Simulation summary

crystal, system, method, remark, ¹¹⁵In quadrupolar coupling constant C_Q [MHz]
InGaZnO4 in a low-density amorphous state at 4.75 g/cm³, "In atom (bonded to 5 O; 2.54 Å from the defect) at interstitial H (charge -1; as a hydroxyl; nearest metals Ga at 2.4 Å, Zn at 2.5 Å, In at 2.5 Å, Zn at 3.0 Å and In at 3.0 Å)", LAK on r2SCAN geometries, "such values missed their lab check, which had only other elements; a learned potential made the glass; it may ionize in a larger cell; metals trap two of the electrons, and in HSE06 such forms are almost never as stable as charge +1", 121